Computed values

With PET-OMat-S (machine-learned potential), we obtain for the (110) surface of Y5InSe4 [I4/m] (12.9 Å film) a surface formation energy of 0.6 J m⁻². With r²SCAN, we obtain for the Sr-Mg-Sn compound SrMgSn [Pnma] a formation energy per atom of -0.7 eV atom⁻¹. Calculations on Ta substituting for Ti (site 1 of 4) in Ti5Mo3 [Pmm2] (1 in 20) with GGA-PBEsol yield a density of states within about 0.4 eV of the Fermi energy of 1.402 states/eV per atom. Calculations on the (001) surface of Rh2In9 [P21/c] (4.8 Å film) with HSE06 yield a calculated bandgap energy of 0.0 eV. With GGA-PBEsol, we obtain for the (001) surface of TiPd2 [I4/mmm] (17.2 Å film) a surface formation energy of 1.9 J m⁻². Calculations on the lanthanum bismuth indium oxide LaBiIn2O6 [Pmn2_1] with LAK (remark: doubtful: it includes the strain energy of another functional's geometry) yield a formation energy per atom of -2.3 eV atom⁻¹. Calculations on an aluminum substitutional on indium (AlIn) in copper indium chloride CuInCl4 [I-4] (dopant: Al, 12.5%) with r²SCAN yield a unit cell dimension a of 5.434 angstrom, a c-axis length of 10.73 angstrom, an average nearest-neighbor distance at the 4-coordinate dopant site of 2.156 angstrom and a ΔV_atom/V_atom of -0.849 %. Calculations on the Zr-Zn-In compound Zr3ZnIn2 [P4/mmm] with r²SCAN yield a unit cell dimension a of 3.120 angstrom, a c-axis length of 12.76 angstrom, a density ρ of 7.605 g/cm³, a mean nearest-neighbour (NN) spacing of 3.008 angstrom and a shortest interatomic distance of 2.896 angstrom. With r2SCAN+D3(BJ), we obtain for a neutral calcium-on-strontium antisite (CaSr) in strontium calcium mercury phosphide SrCaHgP2 [Cmc2_1] (30-atom supercell, elemental reference states) a defect formation enthalpy ΔH_f of 0.3 eV. With r2SCAN+D3(BJ), we obtain for a sheet of Bi2Sb2STe5 [P2/m] (1-layer slab) an energy of cleavage of 0.3 J m⁻². Calculations on a (100) slab of RaAg2SiSe4 [I222] (10.3 Å slab) with GGA-PBEsol (remark: doubtful: the cells may differ in a second way, such as a distortion that only some of them made, so their differences needn't come from the stated change) yield a CBM depth below vacuum of 3.9 eV. With SCAN+rVV10, we obtain for a (10-11) slab of lithium calcium silver arsenide Li2CaAg2As2 [R-3m] (3.7 Å slab) a calculated bandgap energy of 0.0 eV. With HSE06, we obtain for Ca2LaInSe3S [Pm] a calculated bandgap energy of 0.4 eV. Calculations on a (100) slab of Mg-Sc-Au compound MgSc2Au2 [P4/mbm] (7.6 Å slab) with PET-OMat-S (machine-learned potential) yield a surface formation energy of 1.3 J m⁻². Calculations on the (110) surface of Ti2CoGa [P4/mmm] (3.9 Å film) with LDA (remark: doubtful: it includes the strain energy of another functional's geometry) yield a surface formation energy of 2.0 J m⁻². With PET-OMat-S (machine-learned potential), we obtain for the V-Cr-Ru compound V3Cr2Ru [P4/mmm] a bulk modulus of 224 GPa. With LDA, we obtain for the (10-10) surface of Ba2MgAu6Al [R-3m] (7.9 Å film) a work function φ of 4.0 eV. Calculations on the Fe-Co-Ni-Pd compound Fe3Co8NiPd [Cm] with SevenNet-0 (machine-learned potential) yield a bulk modulus of 184 GPa. Calculations on Ni3ZnO7 [R-3] with HSE06 yield a formation energy per atom of -0.8 eV atom⁻¹. With TM, we obtain for a (111) slab of Zr-Cd compound ZrCd3 [Pm-3m] (10.0 Å slab) (remark: doubtful: it includes the strain energy of another functional's geometry) a surface formation energy of 1.4 J m⁻². With PET-OMat-S (machine-learned potential), we obtain for Cd3SSeTe [Cc] a Voigt–Reuss–Hill shear modulus of 14.79 GPa, a Young's modulus (Voigt–Reuss–Hill average) of 39.75 GPa, a ν_H of 0.344, a polycrystalline P-wave velocity of 3.454 km s⁻¹, a S-wave velocity of the polycrystalline material of 1.683 km s⁻¹ and a θ_D^el of 180.1 K. With GGA-PBEsol, we obtain for the Ru-Ir-Ni compound Ru4IrNi2 [P3m1] a density of states within about 0.4 eV of the Fermi energy of 1.147 states/eV per atom. Calculations on As substituting for Se in a sheet of Th2S2SeH2 (1 in 4) with r2SCAN+D4 yield a M_tot per cell of 1 μB and a highest spin magnetic moment among all atomic sites of 0.370 μB. Calculations on a (110) slab of La-Ga compound La5Ga2 [Ibam] (14.0 Å slab) with r²SCAN yield a surface formation energy of 0.8 J m⁻².